Calculated properties

Compound & Case & Method & Remark & Result \\
\hline
an O vacancy in a stack of amorphous HfO2 between TiN(001) electrodes & 5.5 Å from the electrode's outer plane at interface 2, in the amorphous HfO2, at a site bonded to 3 Hf, 8.6×10¹³ per cm² & HSE06 & one site in one model; includes another atom's leaving its site & defect charge state q at the Fermi level of the electrode 2 e; number of electrons donated to the metal gate by the defect, Bader partitioning 0.88; shortest distance across the vacancy, Hf-Hf 3.63 Å \\
V_O defect in a stack of a-Al₂O₃ sandwiched between Mo(110) electrodes & distance to the outermost electrode plane 8.9 Å, interface 1, in am-Al₂O₃, coordination 3 Al, sheet density 8.9×10¹³ cm⁻² & r2SCAN & one site in one model & defect charge state q at the Fermi level of the electrode 0.00 e; number of electrons donated to the metal gate by the defect, Bader partitioning -0.04; shortest distance across the vacancy, Al-Al 2.67 Å \\
N on O's site in a stack of amorphous Al2O3 between TiN(001) electrodes with 5.2 more O per nm² & 9.0 Å from the electrode's outer plane at interface 1, in the amorphous Al2O3, at a site bonded to 3 Al, 8.6×10¹³ per cm² & HSE06 & one site in one model; another charge is nearly as low & defect charge state q at the Fermi level of the electrode 0.00 e; number of electrons donated to the metal gate by the defect, Bader partitioning 0.01; N–Al bond length, the shortest bond of the N atom 1.86 Å; net atomic charge of N from Bader analysis -1.67 e \\
H_int in a W/o-Hf₀.₅Zr₀.₅O₂/W capacitor with (001)-oriented electrodes & 8.1 Å from the electrode's outer plane at interface 1, in the orthorhombic Hf0.5Zr0.5O2, 7.5×10¹³ per cm² & r2SCAN & one site in one model & defect charge state q at the Fermi level of the electrode -1 e; number of electrons donated to the metal gate by the defect, Bader partitioning -0.21; net atomic charge of H from Bader analysis -0.54 e; H–Zr bond length, the shortest bond of the H atom 2 Å \\
F substituting for O in a TiN(001)/monoclinic ZrO₂(010)/TiN(001) stack carrying 5.5 extra O atoms per nm² & 3-fold Zr-coordinated site in m-ZrO₂, 7.3 Å from the electrode's outermost plane at interface 1, 9.2×10¹³ cm⁻² & r2SCAN & one site in one model & defect charge state q at the Fermi level of the electrode 1 e; number of electrons donated to the metal gate by the defect, Bader partitioning 0.37; net atomic charge of F from Bader analysis -0.81 e; F–Zr bond length, the shortest bond of the F atom 2.17 Å \\
vacancy on an O site in an W(110)/a-HfO₂/W(110) stack enriched by 6.2 O atoms per square nanometre & distance to the outermost electrode plane 5.6 Å, interface 2, in am-HfO₂, coordination 4 Hf, sheet density 8.8×10¹³ cm⁻² & r2SCAN & one site in one model; only metastable here & defect charge state q at the Fermi level of the electrode 0.00 e; number of electrons donated to the metal gate by the defect, Bader partitioning 0.08; shortest distance across the vacancy, Hf-Hf 3.03 Å \\
interstitial O in a stack of monoclinic HfO2(010) between Mo(110) electrodes with 5.6 more O per nm² & 10.1 Å from the electrode's outer plane at interface 1, in the monoclinic HfO2, 9.4×10¹³ per cm² & r2SCAN & one site in one model; the defect moves or rebonds away from this site & defect charge state q at the Fermi level of the electrode -2 e; number of electrons donated to the metal gate by the defect, Bader partitioning -0.78; net atomic charge of O from Bader analysis -1.32 e; O–Hf bond length, the shortest bond of the O atom 2.03 Å \\